Calculated properties

[LDA] antipolar orthorhombic (Pbca) Hf0.5Zr0.5O2 with Zn on 3.12% of the cation sites and compensating vacancies on 1.56% of the O sites, clamped to the polar phase's (111) plane at -2% biaxial strain, in its own lowest orientation, one quasi-random Zr16Hf15ZnO63 cell (remark: not checked against measurements): smallest of the three pseudocubic lattice parameters = 4.941 Å, intermediate axis length of the pseudocubic unit cell = 4.996 Å, long-axis lattice parameter of the pseudocubic cell = 5.153 Å
[rev-vdW-DF2] bond-breaking step NH₃* → NH₂* + hydrogen adatom on molybdenum (321) with a preadsorbed NH density of 14.4 nm⁻², slab cell with a surface area of 1.11 nm² (remark: the search may have missed a lower arrangement of the layer): nitrogen-hydrogen distance in the activated complex (bond being broken) = 1.32 Å, magnitude of the TS imaginary frequency with the slab atoms held fixed = 1214 cm⁻¹, net charge on the adsorbate at the saddle point (Bader partitioning) = -0.25 e, ZPE correction to the forward barrier = -0.14 eV
[HSE] diamond cubic Si in Fd-3m, In on Si's site next to Se on Si's site, charge 0, spin 1/2, about C3v symmetry, nucleus: Si with 4 Si at 2.36 Å, 3.71 Å from the atom with the most spin, mean of 6 alike (remark: probably depends on the cell's size; the isotropic part lacks core polarization): smallest-magnitude principal value of the ²⁹Si hyperfine tensor = -15.7 MHz, median-magnitude eigenvalue of A(²⁹Si) = -16.7 MHz, ²⁹Si HF tensor principal value Aii (largest in magnitude) = -18.8 MHz
[HSE06//r²SCAN+rVV10] initially bare anatase TiO2(101), after adsorbing 7.8 HCl per nm², removal of one surface atom as TiCl4(g), 1.16 nm² cell (remark: not checked against measurements; a rebuilt layer, which a real surface needn't reach; an upper bound): removal energy at the easiest site found, with any ligands taken from the surface = 1.46 eV
[HSE] monoclinic HfO2 in P21/c, Sr on Hf's site next to interstitial Cu, charge 0, spin 1/2, about C1 symmetry, nucleus: Sr with 7 O at 2.27 to 2.48 Å, part of the defect, 3.04 Å from the atom with the most spin: nuclear quadrupole coupling constant of ⁸⁷Sr = 47.9 MHz, η = 0.55, Voronoi spin population of the atom = -0.001 electrons, d-orbital spin population in the atom's PAW sphere = -0.001 electrons
[r²SCAN+rVV10] bare (110)-oriented Ta, band of the skeletal bend at CH bonded to two C and Ru (mixed with the skeletal bend at Ru bonded to five C and four Ta; bend of CH bonded to two C and Ru; the higher in wavenumber of 2 such; 2 modes per cell) at the reacting site after the step RuCp2 → Ru(C5H5)* + C5H5*, 1.2 nm² per periodic cell (remark: the product may have lower forms): proportion of the band due to the named motion = 55 %
[r²SCAN+rVV10//rev-vdW-DF2] AlH(CH₃) on Al-terminated RuAl(100) with 11.2 preadsorbed CO per nm², slab cell with a surface area of 1.07 nm² (remark: the same calculation in rev-vdW-DF2 missed its lab check on clean surfaces; the layer rearranges into a higher form than its reference, and a lower one may exist; an adsorbed state may be short-lived): formation energy relative to Al(s) and CH₄(g) = 0.88 eV
[r²SCAN] aluminum antimonide (AlSb) in F4̄3m, under (111)[1̄1̄2] shear, all other stress components relaxed: E_strain at shear strain γ = 21% = 125.6 meV/atom, E_strain at shear strain γ = 24.5% = 171.7 meV/atom, E_strain at shear strain γ = 28% = 222.4 meV/atom, E_strain at shear strain γ = 31.5% = 273.9 meV/atom